Crystal & Case & Method & Remark & E(pre-reaction complex) − E(surface) − E(gas-phase reactant) [eV] \\
\hline
α-cristobalite SiO2(101) with 4.9 single silanols per nm² & reaction O-Y(MeCp)2* + H2O → O-Y(MeCp)(OH)* + MeCpH (co-reactant's ligand exchange; following O-H* + Y(MeCp)3 → O-Y(MeCp)2* + MeCpH; the grafted Y is bonded to one O and one OH of the surface), 1.63 nm² cell & RPBE//r²SCAN+rVV10 & not checked against measurements; includes a rearrangement of the surface & -0.77 \\